Computed values

Calculations on the (001) surface of Bi2SO6 in C2/c (7.8 Å film) with r²SCAN yield a calculated direct band gap of 3.852 eV. Calculations on S substituting for F in LaInF6 in Fm-3m (1 in 24) with r²SCAN yield a substitution energy E_sub of 4.94 eV. With r²SCAN, we obtain for a Hf_{Zr} center in CN₂Nb₂Zr in P-3m1 (1 in 4) an electronic density of states near the Fermi level (within about 0.4 eV) of 0.368 states/eV per atom. Calculations on Ga2PSb in C2/m with PBEsol yield a formation energy per atom of -0.04 eV/atom. With HSEsol+SOC, we obtain for the (110) face of GeHgSr₂ in Fm-3m (5.5 Å film) a calculated E_gap of 0.20 eV. With LDA, we obtain for a Ba_{Rb} center (site 2 of 2) in CsI₅Rb₄ in R-3m (1 in 12) (remark: doubtful: the moment doesn't fit the electron count, so bands are partly filled on this k-mesh) a net μ_spin per cell of 0.555 μ_B and a largest atomic spin magnetic moment of 0.110 μ_B. With MS-B86bl, we obtain for a neutral Se_{Co} center in Co₃MnSe₄ in P-43m (32-atom cell, from the pure elements) (remark: doubtful: it includes the strain energy of another functional's geometry) a formation enthalpy of 0.74 eV. With r²SCAN, we obtain for TiCu2 in P6/mmm a calculated E_gap of 0.00 eV. With r²SCAN, we obtain for the (100) face of B₂Co₂La in I4/mmm (7.1 Å film) a work function φ of 3.87 eV. Calculations on Pb3SnSSe3 in Cm with HSE12+SOC yield a calculated direct band gap of 0.482 eV. With PBEsol, we obtain for the (100) surface of rutile VO2 in P42/mnm (9.1 Å film) a work function φ of 5.70 eV. Experiment gives VO2 (P21/c) a work function of 4.81 eV. Calculations on Fr₈HfTe₈Zr in Amm2 with r²SCAN yield an effective mass of electrons of 1.22 m₀. With r²SCAN+SOC, we obtain for a neutral Vac_{Ir} center in CIrPdY₂ in P4/mmm (40-atom cell) an electronic density of states near the Fermi level (within about 0.4 eV) of 0.391 states/eV per atom. With SevenNet-l3i5 (machine-learned potential), we obtain for Ag₂Au₆Sn in Imm2 a transverse elastic wave velocity in the polycrystal of 0.614 km s⁻¹ and a ΘD (elastic) of 78.56 K. Calculations on CoPdPt₇ in Fmm2 with EAM (force field) yield a polycrystalline shear modulus in the Voigt-Reuss-Hill approximation of 72.91 GPa, an E_VRH of 201.7 GPa, a highest Γ-point phonon frequency of the simulation cell of 200.0 cm-1, a Voigt-Reuss-Hill Poisson ratio ν_VRH of 0.383, a vL (polycrystal) of 4.442 km s⁻¹ and a transverse elastic wave velocity in the polycrystal of 1.936 km s⁻¹. Calculations on Mg5CdGa2 in Amm2 with PBEsol yield a formation energy per atom of -0.10 eV/atom. With HISS, we obtain for a neutral Ti-on-Mo antisite in Ti4NbMo3C4 in R3m (24-atom cell) an electronic density of states near the Fermi level (within about 0.4 eV) of 0.529 states/eV per atom. With LDA, we obtain for the (001) face of Cu₄S₄Zr in I-42m (10.7 Å film) (remark: doubtful: it includes the strain energy of another functional's geometry) a surface energy γ of 0.27 J m⁻². With PBEsol, we obtain for the (100) face of Fe₂Si₂Tm in I4/mmm (3.9 Å film) a work function φ of 4.20 eV. With HISS, we obtain for a Sb_{Cd} center in CdMg₂Se₄Zn in P3m1 (1 in 4) (remark: doubtful) a calculated maximum gap around the Fermi energy of 0.579 eV. With HSE06, we obtain for a S_{Br} center (site 2 of 3) in K₂TeBr₆ (potassium hexabromotellurate) in P2₁/c (1 in 24) a cell parameter a of 7.608 angstrom, a cell parameter along the b axis of 8.030 angstrom, a unit cell dimension c of 13.05 angstrom, a mean nearest-neighbor distance dNN of the dopant site of 2.280 angstrom and a change in cell volume per atom of -1.464 %. With HSE06, we obtain for the (001) face of MgRu₆V₅ in Immm (6.3 Å film) a work function φ of 4.99 eV. With HSE06, we obtain for a (100) film of PdGa3 (about 8 Å thick, with Si for the outermost Ga) a work function φ of 4.67 eV. With optB88-vdW, we obtain for MgCN₂ (magnesium cyanamide) in R-3m a calculated maximum gap around the Fermi energy of 3.966 eV and a calculated E_gap (HOMO-LUMO) of 3.966 eV. With LDA, we obtain for Cu₃Ti₅ in Im-3m a mean atomic volume of 13.9 Å3/atom. With r²SCAN+D3(BJ)-ATM, we obtain for a Bi_{Si} center in CuLa₃S₇Si in P6₃ (1 in 4) a substitution energy E_sub of 3.45 eV. With r²SCAN, we obtain for the (010) surface of La2Co2Ge2N in C2/m (3.9 Å film) a mean nearest-neighbour distance of 2.087 angstrom, a slab thickness d between the centres of the outermost atoms of 2.221 angstrom and a minimum interatomic distance of 1.729 angstrom. With LDA, we obtain for a Se_{Sb} center in Al₈As₆PSb in Pmm2 (1 in 4) (remark: doubtful: it includes the strain energy of another functional's geometry) a substitution energy E_sub of -0.58 eV. With r²SCAN+SOC, we obtain for In2BSb3 in I-4m2 an electronic density of states near the Fermi level (within about 0.4 eV) of 0.126 states/eV per atom. Calculations on the (111) face of In₂Rh in Fm-3m (14.5 Å film) with r²SCAN+SOC yield a surface energy γ of 0.93 J m⁻². With HSE06, we obtain for a neutral Vac_{Ni} center (site 1 of 2) in GaNi₂Pt in I-4m2 (32-atom cell, from the pure elements) (remark: doubtful: it includes the strain energy of another functional's geometry) a formation enthalpy of 0.92 eV. With r²SCAN, we obtain for the (100) face of PbSe₂ (lead diselenide) in I4/mcm (12.8 Å film) an electron affinity (EA) of 4.64 eV.